tetragonal Al4Co3FeMn4 (I4mm) by r²SCAN (remark: doubtful: it relaxed to a cell whose proportions differ from the given one's by over 8%) -> mixing energy relative to MnFeAl and MnCoAl in the P4/nmm structure -91.32 meV/atom, Poisson's ratio (Hill) 0.197, isotropic aggregate V_P 5.956 km/s, transverse elastic wave velocity in the polycrystal 3.659 km/s, θ_D from elastic constants 517.7 K